r2SCAN+rVV10 gives monolayer PtS2 on graphite a W_ad (unrelaxed) of 0.306 J/m^2, an out-of-plane spacing between the 2D layer and the electrode of 3.38 Å, a work function Φ of the contact of 4.31 eV and a ΔE_vac on adding the sheet of 0.459 eV.
r2SCAN+rVV10 with HSE06 band edges gives P3121 Te(10-10) on Fd-3m Si(100) a valence band offset ΔE_v (positive if lower in Si) of 0.416 eV and a conduction band offset ΔE_c (positive if lower in Si) of -0.288 eV.
r2SCAN+rVV10 with HSE06 band edges gives I4/mmm Ba2ZrO4(001) on Fm-3m PbS(100) a valence band offset ΔE_v (positive if lower in PbS) of -2.62 eV and a conduction band offset ΔE_c (positive if lower in PbS) of 1.55 eV.
r2SCAN+rVV10 with HSE06 band edges gives monolayer BiITe stacked on monolayer PtSSe (remark: this method failed a lab check: barrier for holes) a valence band offset ΔE_v (positive if lower in BiITe) of -0.183 eV.
r2SCAN+rVV10 gives cubic ThN(100) on a cubic TiW(100) [bcc (100)] substrate, fit 3 an interface separation energy of 2.57 J/m^2, a minimum interfacial distance of 2.10 Å and a V_CPD of -1.28 eV.
r2SCAN+rVV10 with HSE06 band edges gives tetragonal Hf2Ge(112) on cubic ZnS(110) (remark: this method failed a lab check: a barrier's change between two metals on one substrate) a Schottky barrier height for electrons of 0.894 eV and a Schottky barrier height for holes of 2.51 eV.
r2SCAN+rVV10 gives I-43m Li3NbO4(110) on P63/mmc AgAlO2(10-10) an interface separation energy of 0.514 J/m^2, a minimum interfacial distance of 1.86 Å and a dipole-induced potential shift at the interface of -0.573 eV.
r2SCAN+rVV10 predicts that Fm-3m Ca(100) on P21/m ZrSe3(001) (remark: this method failed a lab check: work of separation) has an interface separation energy of 1.86 J/m^2.
r2SCAN+rVV10 with HSE06 band edges predicts that P4mm PbTiO3(100) on P-3m1 Nd2O3(0001) (remark: 4f levels left out) has a valence band offset ΔE_v (positive if lower in Nd2O3) of 0.407 eV and a conduction band offset ΔE_c (positive if lower in Nd2O3) of -2.01 eV.
r2SCAN+rVV10 with HSE06 band edges predicts that fcc Cu(100) on tetragonal SnO(001) (remark: this method failed a lab check: a barrier's change between two metals on one substrate) has a Schottky barrier height for electrons of -0.181 eV and a Schottky barrier height for holes of 0.423 eV.
r2SCAN+rVV10 with HSE06 band edges gives I4/mcm Hf2Ge(101) on F-43m GaP(110) (remark: this method failed a lab check: a barrier's change between two metals on one substrate) a Schottky barrier height for electrons of 1.30 eV and a Schottky barrier height for holes of 0.912 eV.
r2SCAN+rVV10 with HSE06 band edges predicts that GaS on WSeS has a conduction band offset ΔE_c (positive if lower in WSeS) of 0.477 eV.